Calculated properties

* amorphous oxide of In and Ga in the atomic ratio 1:1, O atom (bonded to 3 Ga; 2.73 Å from the defect) at an O vacancy holding one H (charge -1; as H on metal; the missing O was bonded to 1 In and 2 Ga; nearest metals Ga at 1.9 Å, Ga at 2.0 Å, In at 2.2 Å, In at 3.1 Å and Ga at 3.2 Å): LAK on r2SCAN geometries (remark: such values missed their lab check; a learned potential made the glass; it may ionize in a larger cell; metals trap two of the electrons, and in HSE06 such forms are almost never as stable as charge +1) C_Q(¹⁷O) 3.94 MHz
* SiHBr* → SiBr* + H* on the Si-terminated tetragonal WSi2(112) surface: harmonic transition-state theory on r2SCAN+rVV10//rev-vdW-DF2 (remark: the same calculation in rev-vdW-DF2 missed its lab check on barriers; the surface itself rearranges; the barrier may be too low, as DFT didn't follow the whole path) log10 of the forward rate constant in s⁻¹ at 200 °C 6.3, log10 of the forward rate constant in s⁻¹ at 300 °C 7.4, log10 of the forward rate constant in s⁻¹ at 400 °C 8.3
* adlayer of Me-amd on Ru/Si-terminated CsCl-type RuSi(110), 0.97 nm² cell, Me-amd: N,N'-dimethylacetamidinate: r2SCAN+rVV10//rev-vdW-DF2 (remark: not checked against measurements; the surface itself rearranges; at best metastable in rev-vdW-DF2; a forced packing, past saturation) average formation energy ΔE_form per adsorbed species at 5.1 adsorbates/nm², with gaseous CH4, NH3 and H2 as references 5.68 eV
* surface reaction CHNH(a) → HCN(a) + H(a) on the N termination of ε-TaN(10-11): harmonic transition-state theory on optB88-vdW//rev-vdW-DF2 (remark: the same calculation in rev-vdW-DF2 missed its lab check on barriers) log10 of the forward rate constant in s⁻¹ at 200 °C 1.6, log10 of the forward rate constant in s⁻¹ at 300 °C 3.6, log10 of the forward rate constant in s⁻¹ at 400 °C 5.0, log10 of the reverse rate coefficient in s⁻¹ per surface site at 300 °C, for unit coverages of the reacting species -1.4